First-principles data

r2SCAN (VASP) run on Au (space group Fm-3m), interstitial He at the intrinsic stacking fault on (111), relative to its lowest site in the bulk (remark: not checked against measurements) finished: segregation energy at a site with 6 gold neighbours, 0.0 Å from the fault centre = -0.091 eV, segregation energy at a site with 4 gold neighbours, 0.3 Å from the fault centre = -0.142 eV, segregation energy at a site with 3 gold neighbours, 1.5 Å from the fault centre = -0.130 eV, segregation energy at a site with 6 gold neighbours, 4.5 Å from the fault centre = -0.024 eV, segregation energy at a site with 4 gold neighbours, 12.3 Å from the fault centre = 0.023 eV